Computed values

## glassy InGaZnO4, O atom (bonded to 3 In; 2.53 Å from the defect) at an O vacancy holding one H (charge +1; as H on metal; the missing O was bonded to 3 In and 1 Ga; nearest metals In at 1.9 Å, In at 2.1 Å, Ga at 2.4 Å, In at 2.4 Å and Ga at 3.3 Å)
LAK on r²SCAN geometries results
remark: such values missed their lab check; a learned potential made the glass; includes a lasting rearrangement of the glass
¹⁷O quadrupolar coupling constant C_Q: 5.20 MHz

## gas-phase dissociative ionization e⁻ + ZrMeF2 → ZrF2 + CH3⁺ + 2 e⁻
PBE0-D3(BJ)//ωB97X-D3(BJ) results
remark: not checked against measurements; a ground state's spin is unsure
thermochemical onset at 0 K: 13.14 eV

## gaseous SiH3(OCH2CF3), name: (2,2,2-trifluoroethoxy)silane
ωB97X-D3(BJ) results
zero-point energy: 2.013 eV

## gas-phase dissociative electron attachment e⁻ + SiH3(iBu) → SiH2(iBu)⁻ + H
CCSD(T)//ωB97X-D3(BJ) results
remark: not checked against measurements
thermochemical onset at 0 K: 2.65 eV

## bond cleavage in adsorbed SiCl3F yielding SiCl2F* + Cl* on the Mo/Si termination of tetragonal MoSi2(110)
r²SCAN+rVV10//rev-vdW-DF2 results
remark: not checked against measurements
reaction energy relative to isolated adsorbed species, without coadsorbate interactions: -0.34 eV

## single Pd atom adsorbed on W(110), no chemical reaction with the support
RPBE results
remark: the same calculation in r2SCAN+rVV10 missed its lab check
atomic binding energy to the surface, referenced to the atom in vacuum (positive if bound): 3.97 eV

## V3GeN [Cmcm], r2SCAN structure, axes a < c < b
r²SCAN with spin–orbit coupling results
remark: a lower, magnetic state may exist
specific Sharvin conductance, (001) plane: 0.622 ×10¹⁵ S/m²
specific Sharvin conductance, (100) plane: 0.597 ×10¹⁵ S/m²
specific Sharvin conductance, (010) plane: 0.544 ×10¹⁵ S/m²
specific Sharvin conductance, (110) plane: 0.598 ×10¹⁵ S/m²
specific Sharvin conductance, (101) plane: 0.636 ×10¹⁵ S/m²
specific Sharvin conductance, (011) plane: 0.645 ×10¹⁵ S/m²

## wurtzite Al0.67Sc0.33N(0001) thin-film capacitor with its top and bottom Pt(111) electrodes shorted together, 8 cation planes thick, ordered alloy with zigzag chains of the rarer cation, fcc Pt strained to fit the film, abrupt single-domain model, with 1/3 N removed for each outermost cation at its top interface, polarized away from the top interface
PBEsol with a finer k-mesh on r²SCAN+rVV10 geometries results
remark: not checked against measurements; includes any change in the interface's reconstruction
energy change from the stoichiometric interface (relative to N2 at 0 K, uncorrected): 1.09 eV per N removed

## SiF4(ads) on surface-fluorinated wurtzite-structure ZnO(10-10) with 11.9 F per 100 Å², intact molecule, surface coverage 0.75 nm^-2
r²SCAN+rVV10 results
remark: not checked against measurements; distant slab atoms move, so it may depend on the cell's size; the surface is metastable, as it has a lower form; a bond of the surface opens
Ead (negative values indicate attraction to the surface): -0.77 eV

## Al3Li [Pm-3m], interstitial N
PBEsol + defect scattering theory results
remark: not checked against measurements
dilute-limit defect resistivity per at.%: 9.03 μΩ cm per at.%

## clean Mo(110), Ti atom (bonded to 4 Cl, and to 2 Mo of the surface) of intact adsorbed TiCl4, surface coverage 0.89 nm⁻²
r²SCAN ΔSCF on r²SCAN+rVV10 geometries results
remark: its lab check passed, but had no case like this; partly dissociated, with a bond stretched by over 18%; its calibration, in a metal, may not carry over; at best metastable, as a reacted form is lower; less sure for a transition metal in a compound
binding energy Eb of the titanium 2p3/2 level with respect to the Fermi energy after calibration to one experimental line: 454.14 eV

## glassy Ga2O3, Ga atom (with a share of the trapped electrons; neighbours O at 1.90, 1.91 and 1.92 Å; nearest metal Ga at 2.41 Å; 1.71 Å from the defect) at an O vacancy holding one H (charge -1; as H on metal; the missing O was bonded to 3 Ga; nearest metals Ga at 1.7 Å, Ga at 1.9 Å, Ga at 2.3 Å, Ga at 3.4 Å and Ga at 3.6 Å)
r2SCAN results
remark: a learned potential made the glass; metals trap two of the electrons, and in HSE06 such forms are almost never as stable as charge +1
s-electron gain inside the atomic sphere vs. the same atom with no defect: 0.12

## bare bixbyite In2O3(111), ligand transfer O* + Hhfac → O-H* + hfac*, which hands hfac to a top In atom (originally bonded to 5 O), 1.78 nm² cell
RPBE//r²SCAN+rVV10 results
remark: not checked against measurements
binding energy of the reactant on the surface before reaction (negative if bound): 0.68 eV
product energy with respect to the separated reactants: -0.63 eV
reaction energy (from the separated reactants to the product, in the surface's lowest form found): -0.18 eV

## the aqueous cleavage of the Si-N bond of Si(NHSiH3)2(NH2)-NH2 (a cluster model of silicon nitride) by HF, 3 further explicit waters, etchant at 1 mol/L, associative path
ωB97M-V/C-PCM//B3LYP-D4 results
remark: this method missed its lab check
free energy of the pre-reaction complex with respect to the isolated reactants at 25 °C: 8.0 kJ/mol
Gibbs free energy of the first transition state (Si-F bond formation) relative to the separated reactants at 25 °C: 26.2 kJ/mol
G(first intermediate, adduct) − G(separated reactants) at 25 °C: -37.7 kJ/mol
relative free energy at 25 °C of the adduct formed as the second intermediate, with the sum of the isolated reactants set to zero: -42.2 kJ/mol
ΔG of TS2 vs. separated reactants (Si–N cleavage, 25 °C): -25.5 kJ/mol
free energy of the product complex with respect to the isolated reactants at 25 °C: -88.3 kJ/mol

## AlCl3 adsorbed on bare monoclinic HfO2(-111), coverage 0.76 per nm², intact
ωB97M-V//r²SCAN+rVV10 results
remark: not checked against measurements
adsorption energy E_ads, with ½ E(Al2Cl6) as the adsorbate reference: -3.01 eV

## displacement of 3 H2O from aqueous [Bi(H2O)8]³⁺ by one HO2⁻ anion to form [Bi(H2O2)(OH)(H2O)4]²⁺, ligand, in any protonation state: peroxide
LC-ωPBE-D3(BJ)/SMD//B3LYP-D4 with no outer waters results
remark: the same calculation in ωB97M-V/SMD missed its lab check; the method's mean absolute error on like measurements is 8.8 log units
log10 of the association constant at 25 °C: 19.0